Within LAK ΔSCF on r2SCAN geometries, the nearest metal to an H on metal at interstitial H (charge -1) in low-density amorphous InGaZnO4 (5.24 g/cm³) (remark: not checked against measurements; a learned potential made the glass; some sites include a lasting rearrangement of the glass; most sites probably have a lower form) is found to have a 1σ of the In 3d CLS (N = 10 sites with In as that atom) of 0.31 eV. The metal atom (of those within 4 Å) whose 1s level changes most at interstitial H (charge +1) in a-InGaZnO (In:Ga:Zn = 2:1:1) was studied in HSE06 ΔSCF on r2SCAN geometries (remark: not checked against measurements; a learned potential made the glass; some sites include a lasting rearrangement of the glass), where its 1σ of the In 3d CLS (N = 17 sites with In as that atom) equals 0.32 eV. The nearest metal to an H on metal at interstitial H (charge -1) in indium gallium oxide (amorphous, 2 In per 1 Ga) was studied in LAK ΔSCF on r2SCAN geometries (remark: not checked against measurements; a learned potential made the glass; some sites include a lasting rearrangement of the glass; most sites probably have a lower form), where its 1σ of the In 3d CLS (N = 6 sites with In as that atom) equals 0.40 eV.